Simulation summary

crystal & space group & case & theory & remark & WF [eV] \\
\hline
IrCo$_4$Ni$_3$ & P3m1 & (11$\bar{2}$0) surface, 6.3 Å film & r2SCAN & - & 4.49 \\
orthorhombic B1 Rh2 Zn1(110) slab & Cmcm & d$_{slab}$ = 8.4 Å & HISS & - & 4.08 \\
CaIrO$_3$ & R$\bar{3}$ & (0001) surface, 14.5 Å film & HSE06 & - & 5.17 \\
Mn2TiS4 & C2/m & (110) surface, 9.4 Å film & HSE06 & doubtful & 5.22 \\
Ti$_6$GaC & R$\bar{3}$ & (11$\bar{2}$0) surface, 3.9 Å film & r2SCAN & - & 3.52 \\
IrCu & C2/m & (100) surface, 10.7 Å film & vdW-DF & - & 5.19 \\
CoSeS & P3m1 & sheet, 2 layers & rVV10 & doubtful & 5.46 \\
Zn$_2$InAl$_2$ & - & (100) film, about 10 Å thick (on the ordered crystal's own axes), with Sn for the outermost In & HISS & doubtful & 4.52 \\
BaCu$_4$P$_2$ & C2/m & (110) surface, 11.4 Å film & MS0 & - & 4.36 \\
Ti$_7$Rh & Immm & (010) surface, 11.2 Å film & r2SCAN & - & 4.41 \\
ordered Hf$_{0.8}$Ti$_{0.2}$C & - & (100) film, about 7 Å thick ({310} on the underlying cubic axes), with Ge for the outermost C & HSEsol+SOC & - & 3.77 \\
RuCoNi$_2$ & P$\bar{6}$m2 & (11$\bar{2}$0) surface, 7.6 Å film & r2SCAN & doubtful & 4.21 \\
La$_3$Zn$_2$Al & P4/mmm & (110) surface, 7.8 Å film & BEEF-vdW & - & 3.31 \\
Pt$_2$CuZn & R$\bar{3}$m & (11$\bar{2}$0) surface, 6.9 Å film & r²SCAN+SOC & - & 4.69 \\
RuCrO4 & Cmmm & (010) surface, 9.6 Å film & mBEEF & doubtful & 6.28 \\
Ag3Al & C2/c & (001) surface, 7.0 Å film & mBEEF & - & 4.70 \\
Hf$_4$InC$_2$Sb & - & (11-20) film, about 8 Å thick (on the ordered crystal's own axes) & LDA & - & 3.60 \\
ScNi$_4$As$_2$ & P4$_2$/mnm & (001) surface, 9.3 Å film & r²SCAN+SOC & - & 4.52 \\
Nb$_2$Mo$_3$ & P4/mmm & (110) surface, 9.0 Å film & r2SCAN & - & 4.42 \\
ZrTiPd & P4/nmm & (100) surface, 7.9 Å film & PBEsol & - & 3.76 \\
LaCoPdP$_2$ & - & (110) film, about 8 Å thick ({100} on the underlying tetragonal axes), with Ru for the outermost Co & LDA & - & 4.20 \\
HfNbMn$_2$ & Fm$\bar{3}$m & (110) surface, 4.3 Å film & HISS & doubtful & 4.05 \\
ScMnPt$_2$ & I4/mmm & (100) surface, 8.2 Å film & r2SCAN & - & 4.14 \\
WB & - & (100) film, about 10 Å thick, with Fe for the outermost W & PBEsol & - & 4.63 \\